- CB4Cl6O (R3m), at 1 GPa: MN12-SX calculated band gap 5.43 eV
- CCl3F3Sn (C2/m): HSE06+D3 calculated band gap 5.45 eV
- WGe2 (tungsten digermanide) (I4/mmm), biaxially strained by +1.2% in the (110) plane: DFT-HSE06 calculated band gap 0.00 eV
- Ga7N2P5 (I-4m2): WC calculated band gap 0.40 eV
- Bi2Sn3Se3Te3 (C2/m): LAK calculated band gap 0.00 eV
- ordered Mg0.25Cd0.5Zn0.25Te (P3m1): DFT-HSE06 calculated band gap 1.87 eV
- Sn3VS3Se5 (Pm): PBEsol+DMFT calculated band gap 0.00 eV
- Hg2U (P6/mmm), biaxially strained by +1.2% in the (0001) plane: DFT-PBEsol calculated band gap 0.00 eV
- ZnPt3V2 (P4/mmm): WC calculated band gap 0.00 eV
- Cu3Zn4 (I4/mmm), uniaxially strained by +3% along [110]: AM05 calculated band gap 0.00 eV
- SnFe2Ba3O9 (P-3m1): DFT-HSE06 calculated band gap 0.00 eV
- Sb3Se4 (R-3m), uniaxially strained by -2.4% along [11-20]: vdW-DF calculated band gap 0.00 eV
- double perovskite strontium aluminum tantalate: HLE17 calculated band gap 3.86 eV
- ZrTaCN (R-3m): AM05 calculated band gap 0.00 eV
- Al2Sn2O7 (C2/c), on the lattice of Al2Ge2O7: sX-LDA calculated band gap 3.68 eV
- Ru3AgNi2Pt2 (Amm2): DFT-HSE06 calculated band gap 0.00 eV